DFT results

According to r2SCAN, PbZnS₂ (P3m1, No. 156) (at 2 GPa) has a hole effective mass (harmonic mean over directions) of 0.561 m0.
According to revM11, Be₂Zn₂STe₃ (R3m, No. 160) (+3.38% shear strain between [11-20] and [0001]) has a theoretical min. direct gap of 6.821 eV.
According to PET-OMat-S (machine-learned potential), Ag₈Al₃Ga₃ (Pm, No. 6) (Pm order with 58% unlike pairs) has a mean atomic volume of 17 Å³/atom.
At the PBEsol level, Nb₄Pd₄Si₃Ge (Pm, No. 6) (-3.6% uniaxial strain along [010]) shows a mean atomic volume of 15 Å³/atom.
According to rev-vdW-DF2, ZnSnSSe (P63mc) (-0.5% biaxial strain in the (0001) plane) has a mean atomic volume of 27 Å³/atom.
According to WC, Co₄AuSn₅ (P4/mmm, No. 123) has a total magnetic moment per atom of 0.2 μB per atom.
At the PET-MAD-S 1.6+D3(BJ) (machine-learned potential) level, CdAl₄Sb₄Se (R3m, No. 160) (-2.4% uniaxial strain along [11-20]) shows a strain-induced change in total energy of 3.450 meV per atom and a uniaxial stress (tension positive) of -1.621 GPa.
At the SevenNet-l3i5 (machine-learned potential) level, SnAlF₅ (Immm, No. 71) shows a mean atomic volume of 15 Å³/atom.
At the BEEF-vdW level, Cs₂UO₂I₄ (C2/m, No. 12) shows a VRH shear modulus G of 2.15 GPa, a polycrystalline Young's modulus (Hill) of 5.94 GPa, a ν_VRH of 0.385, a polycrystalline P-wave velocity of 1.604 km/s and a polycrystalline shear wave velocity of 0.695 km/s.
According to r2SCAN, Cu₃AgSn₂S₄Se₂ (P1, No. 1) has an E_f of -0.4 eV/atom.
According to LDA, BaMg₂P₂O₈ (P3̄, No. 147) has a theoretical band-gap energy of 4.8 eV.
According to HISS, C₁₆H₂₄B₂P₂ (P1̄, No. 2) (at 0.5 GPa) has a theoretical band-gap energy of 5.3 eV.
According to MACE-MPA-0 (machine-learned potential), Sc4PdAu2Ga (R-3m) has a bulk modulus of 81 GPa.
According to r2SCAN, Y2ScGaN4 (Cmmm) has an effective mass of electrons of 0.30 m0.
At the HSE06 level, CrB-type yttrium monosilicide shows a bulk modulus of 94 GPa.
According to r2SCAN, Nb₂WTa₅ (Imm2, No. 44) has a unit-cell edge length a of 3.279 Å, a cell parameter along the b axis of 4.629 Å, a cell parameter along the c axis of 18.68 Å, a density ρ of 14.93 g/cm^3 and a mean NN distance of 2.818 Å.